Within DFT-r2SCAN, Mg3In2Al (space group Cmmm) is found to have an occupation n_5s per In atom of 1.4, a centre of gravity of the occupied In 5s states with respect to the Fermi energy of -5.55 eV, an occupation n_5p per In atom of 2.8, a centre of gravity of the occupied In 5p states with respect to the Fermi energy of -3.07 eV, an occupation n_3p per Al atom of 2.8 and a centre of gravity of the occupied Al 3p states with respect to the Fermi energy of -3.04 eV.